Computed values

At the r²SCAN ΔSCF level, an antimony substitutional paired with an interstitial hydrogen atom in diamond-cubic germanium (space group Fd3̄m) (at the measured lattice, charge 0, atom: Ge with 1 H at 1.60 Å, 3 Ge at 2.42 Å and 1 Sb at 3.03 Å, 1.6 Å from the defect) (remark: such values missed their lab check; one k-point can split like atoms by about 0.3 eV) shows a ΔBE(Ge 2p) vs. defect-free bulk of -0.23 eV, a Ge 2p initial-state CLS vs. defect-free bulk of -0.28 eV and a final-state term of the Ge 2p CLS (referenced to the defect-free bulk) of 0.05 eV.
At the PBEsol ΔSCF on r²SCAN geometries level, germanium on the lanthanum site paired with yttrium on the lanthanum site in hexagonal lanthana (space group P3̄m1) (charge -3, atom: Ge with 2 O at 1.99 to 2.09 Å and 1 La at 3.17 Å, part of the defect) (remark: such values missed their lab check) shows a Ge 2p XPS chemical shift vs. Ge on the La site (q = +1) of -2.58 eV.
At the r²SCAN ΔSCF on HSE06 geometries level, a Ge atom (bonded to 2 Si at 2.38 to 2.40 Å and 2 Ge at 2.42 to 2.45 Å; 3.8 Å from the defect's centre; 2.1 Å into the Si0.5Ge0.5 from the interface) at a Ge vacancy (charge -1; spin moment 1 μB; 4.9 Å into the Si0.5Ge0.5 from the interface) in a stack of fully strained Si₀.₅Ge₀.₅ on Si(001) (remark: atoms' shifts narrowly missed their lab check; one small model of the interface; the mean of any spin-split line) shows a ΔE_B(Ge 2p) relative to the same atom in the defect-free system of -0.29 eV.
At the HSE06 ΔSCF level, a Ge atom (bonded to 1 H at 1.51 Å and 3 O at 1.73 to 1.77 Å; 3.7 Å into the amorphous GeO2 from the interface) in a stack of GeO₂ on (001)-oriented Ge (remark: atoms' shifts narrowly missed their lab check; one small model of the interface; includes this model's interface dipole) shows a Ge 2p binding energy shift relative to the average inside the Ge layer of 1.93 eV.